Calculations on the reaction Cl* + H* → HCl (ligand's removal by adsorbed hydrogen; following HCl → Cl* + H*) on clean Cu(111) (lateral cell area of 0.88 nm²) with r²SCAN+rVV10 yield a ZPE correction to the barrier of -0.11 eV and a ΔZPE of reaction (to separated products) of -0.01 eV.
Calculations on gaseous GeMe3(SiCl3) (name: trimethyl(trichlorosilyl)germane) with binary-encounter-Bethe (BEB) theory on G0W0 levels//ωB97X-D3(BJ) (remark: not checked against measurements) yield an incident electron energy at maximum ionization cross section of 67 eV.
Calculations on brittle cleavage parallel to the (10-14) crystallographic plane of Al2 O3 [R-3c] (corundum structure) with r2SCAN (remark: this method missed its lab check; leaves out plastic flow and lattice trapping) yield a minimum Griffith mode-I fracture toughness over crack-front directions of 1.41 MPa m^0.5 and a highest mode-I Griffith critical stress intensity KG among all crack-front directions of 1.47 MPa m^0.5.
With r²SCAN with HSE06 band edges, we obtain for Pt on Al's site in YAl3N4 [Cm] (an ordered alloy, on the 2a site with 4 N neighbours at a mean 1.95 Å) (remark: such peaks were too low in GaN) an emission peak energy for radiative hole capture in charge state -1 of 1.37 eV.
Calculations on the gas-phase protonolysis TS for PtF₆ + HN(CH₃)₂ → Pt(N(CH₃)₂)F₅ + HF (singlet pathway) with ωB97X-D3(BJ) (remark: spin-contaminated) yield an imaginary frequency ν‡ (absolute value) of 244 cm^-1, a net charge of the first reactant fragment from Hirshfeld population analysis of -0.38 e and an absolute net spin population of the first-reactant fragment of 0.94.
Calculations on manganese diffusion along the CSL heterointerface of Cu(111) and Mo(110) (10:8 surface unit cells, twist angle 5.3°, in-plane strain in Mo of 0.3% and -1.7%) with RPBE (remark: the same calculation in r2SCAN missed its lab check; an idealized interface) yield an Em of the substitutional Mn–Cu vacancy pair along [-101] of 0.69 eV and an Em of the substitutional Mn–Cu vacancy pair along [1-21] of 0.69 eV.
Calculations on the gas-phase oxidative addition NbCp(CO)3 + NH3 → NbH(NH2)Cp(CO)3 with ωB97X-D3(BJ) yield a Mayer's bond order for the new niobium-hydrogen bond in the reaction product of 0.89.
With HSE06 (partly with r²SCAN force constants) + T-matrix and Boltzmann transport, we obtain for an aluminum interstitial (Alᵢ) in β-Ga₂O₃ (defect charge +3, conc. 1E20 cm-3, w/o free-carrier scattering, directional avg.) (remark: the same calculation in r2SCAN missed its lab check on dopants that give free carriers; the defect's scattering is probably a little low) a κph at 300 K for a 20 nm phonon-boundary scattering length of 4.20 W m-1 K-1, a κph at 300 K for a 100 nm phonon-boundary scattering length of 6.05 W m-1 K-1 and a κph at 300 K for a 1000 nm phonon-boundary scattering length of 8.89 W m-1 K-1.
Calculations on a Ga dangling bond (backed by three As) with added F (charge 0; 0.6 Å into the In0.5Ga0.5As from the interface; nearest its centre are F at 1.0 Å, Ga at 1.0 Å and As at 2.5 Å) in a stack of Al₂O₃-covered In₀.₅Ga₀.₅As(110) with PBEsol on HSE06 geometries (remark: atoms' shifts narrowly missed their lab check; one small model of the interface; the alloy is an ordered stand-in) yield a defect-induced chemical shift of the oxygen 1s binding energy (initial state, one atom, 3rd highest value among 3 environments at 3.3 Å from the defect centre) of -0.55 eV, an initial-state O 1s BE shift due to the defect for the atom with the 2nd highest of 3 distinct values 3.3 Å from its center of -0.46 eV, an initial-state contribution to the defect-induced O 1s binding-energy shift ΔEB of an individual atom 3.3 Å from the defect center (algebraically largest of 3 distinct shifts at that distance) of -0.02 eV, an Al 2p ΔBE due to the defect (initial state, single atom, r = 3.3 Å from the defect centre) of -0.09 eV, a Ga 2p ΔBE due to the defect (initial state, single atom, r = 3.5 Å from the defect centre) of -0.05 eV and an O 1s ΔBE due to the defect (initial state, single atom, r = 3.5 Å from the defect centre) of -0.02 eV.
With RPBE//r²SCAN+rVV10, we obtain for the etch step Cl2(g) → Cl (on 1 In and 1 O) + Cl (on 2 In), with the surface's In-O parted (Cl2 breaking its Cl-Cl bond) on pristine bixbyite In₂O₃(111) (1.78 nm² slab model) (remark: not checked against measurements; a barrierless path may exist; a lower path may exist) an energy barrier from the adsorbed reactants to the transition state of 0.25 eV, a transition-state energy minus the sum of the isolated reactant energies of 0.32 eV, a backward activation energy Ea,b of 0.67 eV and an overall energy barrier (largest rise from any state to a later one) of 0.32 eV.
With ωB97X-D3(BJ), we obtain for the protolytic elimination of CH₄ from B(CH₃)₃ + CH₃CH₂OH to form B(CH₃)₂(OCH₂CH₃) in the gas phase a length of the new boron–oxygen bond in the first reaction product of 1.37 angstrom, a first-product Mayer bond order for the newly created B–O bond of 1.35, a partial atomic charge (Hirshfeld) on B in product 1 of 0.22 e, a length of the newly formed H–C bond in the second product of 1.10 angstrom and a Mayer bond order of the second product's new hydrogen–carbon bond of 1.00.
Calculations on the Σ9 (221) symmetric tilt grain boundary about the [1-10] axis in CsCl-type RuAl with Ni in place of Ru (1.25 solute atoms/nm²) with PBEsol + Landauer transport (remark: the same calculation in r2SCAN missed its lab check on pure metals' clean boundaries; the solute hardly binds there; the solute's site lies off the boundary plane; may not be converged) yield a solute-induced increase in specific grain boundary resistance of 0.11 fΩ m², a RA of 0.929 fΩ m², an average electron reflection coefficient of 56.2 % and a Landauer conductance per unit cross-sectional area of 0.6044 ×10¹⁵ S/m².
Calculations on random vacancies on the Al sublattice of Al1 Sc2 [P6₃/mmc] (concentration 18% on the aluminum sublattice, 5.9 per 100 sites overall) with PBEsol (remark: many defects may have changed form on relaxing) yield a density of states at the Fermi level of 1.3 states/(eV atom).
Calculations on bulk BAs (F-43m) in which Zn substitutes for 3.12% of the B (N_Zn = 1.1×10²¹ cm⁻³) (regularly spaced neutral dopants, constrained to the pristine r2SCAN cell) with r2SCAN (remark: not checked against measurements) yield a SOC-induced change in E_VBM − EF (undoped host, rigid-band approximation, same hole concentration) of 0.064 eV.
Calculations on H₂ on the rutile TiO₂ (110) surface, bare (molecularly adsorbed at 0.87 per nm²) with RPBE-D3//r²SCAN+rVV10 (remark: depends on the slab's thickness) yield an energy of adsorption, negative when adsorption is favorable of -0.16 eV.
Calculations on the 16 O atoms (those within 4 Å of the defect) at an O vacancy holding two H (charge 0; as two H on metals; the missing O was bonded to 1 Ga and 3 Zn; nearest metals Ga at 1.8 Å, Zn at 2.0 Å, Zn at 2.7 Å, Zn at 2.8 Å and Zn at 3.1 Å) in non-crystalline Ga-Zn oxide of metal composition Ga:Zn = 1:5 with r2SCAN (remark: not checked against measurements; a learned potential made the glass) yield an average initial-state O 1s core-level binding energy shift relative to the same atoms in the defect-free structure of 0.10 eV.
With r2SCAN, we obtain for nitrogen on the oxygen site near the interface of a-SiO₂ on a-InGaZnO₄ (interface 1, depth 2.5 Å into a-InGaZnO₄, CN(Ga) = 1, CN(In) = 1, CN(Zn) = 1) (remark: one site in one model; a metastable level in HSE06; the glass itself may hold the carrier; the same calculation in HSE06 missed its lab check) an Et − Ev (0/-1), a-InGaZnO₄ of 0.88 eV.
Calculations on Si₂H₆* → SiH₃SiH₂* + H* over RuSi(110) in the CsCl structure type, Ru/Si-terminated, carrying 3.1 PF₃/nm² (lateral cell area: 0.97 nm²) with r²SCAN+rVV10//rev-vdW-DF2 (remark: the same calculation in rev-vdW-DF2 missed its lab check on clean surfaces' barriers; an adsorbate has partly split; it may split as it lands) yield a forward barrier Ea,fwd, referenced to the adsorbed reactant of 0.92 eV.
With r2SCAN, we obtain for interstitial H near the interface of SiO2 on Si(110) (4.4 Å into the amorphous SiO2 from interface 1, bonded to 1 O at charge +1, bonded to 1 Si at charge -1, Fermi level at the VBM of Si, against H2 molecules) (remark: one site in one model; its depth differs with its charge; not checked against measurements) a defect formation energy in charge state +1 of 1.11 eV.
With detailed balance with unit sticking on RPBE//rev-vdW-DF2, we obtain for Al(N(CH3)2)3 adsorbed on Al-terminated NiAl(100) (remark: the same calculation in rev-vdW-DF2 missed its lab check on binding energies) a log10(kd/s⁻¹) for desorption at 200 °C of 1.5, a log10(kd/s⁻¹) for desorption at 300 °C of 4.6 and a log10(kd/s⁻¹) for desorption at 400 °C of 6.7.
With DD-RSH-CAM, we obtain for scandium incorporated on the molybdenum sublattice (Sc_{Mo}) in rhombohedral MoS₂ a shortest Sc–S bond length, q = -1 of 2.49 angstrom, a magnitude of the Sc displacement from its lattice site for defect charge -1 of 0.01 angstrom, a shortest Sc–S bond length, q = -2 of 2.48 angstrom, a magnitude of the Sc displacement from its lattice site for defect charge -2 of 0.01 angstrom, a shortest Sc–S bond length, q = -3 of 2.48 angstrom and a magnitude of the Sc displacement from its lattice site for defect charge -3 of 0.01 angstrom.
With HISS, we obtain for a Si dangling bond (backed by two Si and one Ge, a centre of the Pb family) with added Cl near the interface of SiO₂ on fully strained Si₀.₅Ge₀.₅(001) (a∥ = a_Si) (0.9 Å from interface 1 on the Si₀.₅Ge₀.₅ side) (remark: one site in one model; shallow levels aren't counted; a lower structure may be missing) a lowest-energy charge state over the entire Si₀.₅Ge₀.₅ bandgap of 0.00 e.
With LAK on r²SCAN geometries, we obtain for an In atom (bonded to 6 O; 3.82 Å from the defect) at an O vacancy holding two H (charge 0; as two H on metals; the missing O was bonded to 2 In and 1 Ga; nearest metals Ga at 1.9 Å, Ga at 2.7 Å, In at 2.9 Å, Ga at 3.2 Å and In at 3.3 Å) in non-crystalline In-Ga oxide of metal composition In:Ga = 1:2 (remark: such values missed their lab check, which had only other elements; a learned potential made the glass) a QCC C_Q for In-115 of -180 MHz.
With HSE06 ΔSCF on r²SCAN+rVV10 geometries, we obtain for a C atom (in a molecule with no bond to the surface; bonded to H, 2 C and Hf; one of 8 alike) of intact adsorbed Hf(MeCp)2Me(OMe) on non-crystalline SiO₂ carrying 4.1 Si-CH₃ terminations per nm² of surface (adsorbate coverage of 0.69 per nm²) (remark: not checked against measurements; one small patch, and a learned potential made the glass) a core-level C 1s binding-energy shift (relative to C bonded to H, 2 C and Hf in gaseous Hf(MeCp)2Me(OMe), a mean over 8 such atoms) of -0.82 eV.